Calculated properties

| formula | symmetry | system | functional | result |
|---|---|---|---|---|
| trigonal zirconium(IV) molybdate | P-3m1, No. 164 | -1.5% (0001) biaxial strain | PBE+D3(BJ) | lattice strain Δd/d_0 of the (0001) planes 4.266 % |
| Bi2SnTe4 | - | sheet | MS2 | VBM depth below vacuum 5.13 eV |
| orthorhombic HfNbO8Ti2 | Cmm2, No. 35 | at 10 GPa | r2SCAN | net magnetic moment μ 0.09 Bohr magnetons per atom |
| rhombohedral GaMg3O6Sc | R3m, No. 160 | - | SevenNet-l3i5 (machine-learned potential) | Voigt–Reuss–Hill shear modulus 57.16 GPa; E_Hill 150.4 GPa; elastic tensor component C11 218.2 GPa; elastic tensor component C12 114.0 GPa; elastic tensor component C13 86.33 GPa; elastic tensor component C33 218.4 GPa |